Compound, Symmetry, Functional, Remark, K2PdBr4–Cs2PdBr4 mixing energy (P4/mmm endmembers as reference) [meV/atom]
orthorhombic CsKPdBr4, Pmmm, DFT-LDA, doubtful: it includes the strain energy of another functional's geometry, 4.827